RaAuBi(10-12) surface (#194) by r2SCAN+rVV10 => work function 3.34 eV
TmCuPb (F-43m), (100) surface by DFT-r2SCAN (remark: on (100), nearest to Cu) => energy of CH4's fragments side by side in r2SCAN -0.48 eV
threefold vacancy beside Ti and Al in HfO2 at Δμ(O) = −1.6 eV by VASP (HSE06 single points, Freysoldt) => depth of the first electron 2.33 eV, correlation energy U 1.29 eV, binding energy 1.71 eV
Si: the Si(001) surface with 3 Ge and 1 Si added, structure c993c0 by DFT-r2SCAN => energy from the start -1.63 eV
Cs2Pd3Hg4Tl (#166) by DFT-r2SCAN => volume 29.6 Å³ per atom
sulvanite-type Cu3TaSe4 by DFT-r2SCAN => volume 22.8 Å³ per atom
WOSe3 (P2/c), (001) surface by r2SCAN+rVV10 => surface energy 0.17 J/m²
Ti2Nb3Ge3 (#193), no spin by DFT-r2SCAN => volume 16.3 Å³ per atom
Rb2ZrO3 (#63) by r2SCAN+rVV10 => energy above competing phases -45 meV/atom
Na2Zr6N7 (#164) by r2SCAN+rVV10 => theoretical band gap 0.00 eV
surface of H–Si–CH2–Si(NH)–OCH3 dimers strained by −1% by DFT-PBE => strain and crowding energy 1.38 eV per dimer, ionisation energy 3.33 eV
La2C2Te (#63) by r2SCAN+rVV10 => formation energy -1.00 eV per atom